Simulation summary

CaRu2Ge2 in I4/mmm was studied in r²SCAN, where its lowest Γ-point phonon frequency excluding acoustic modes (imaginary reported as negative) equals 129.3 1/cm, its ρ$_{ab}$ (phonon-limited, 300 K) equals 22.59 μΩ cm, its c-axis electron-phonon resistivity at 300 K equals 44.86 μΩ cm, its λ$_e$-ph equals 0.203 and its electronic mean free path ℓ at 300 K equals 9.437 nm.